When Zr substituting for Ti in TiRhPdCu (Pmmm) (1 in 8) is calculated with DFT-PBEsol, the substitution energy E_sub is -0.20 eV.

When Cl substituting for Te in CoTe (P4/nmm) (1 in 16) is calculated with r2SCAN+rVV10, the substitution energy E_sub is 0.24 eV.

We ran DFT-r2SCAN on Cd substituting for Ga in Mg4In5Ga (P4/mmm) (1 in 4) (remark: doubtful) and found that its substitution energy E_sub is -0.16 eV.

When Ag_Pb in triclinic NaAuPbTe2 (P-1, No. 2) (1 of 6 replaced) is calculated with DFT-PBEsol, the substitution energy E_sub is 1.34 eV.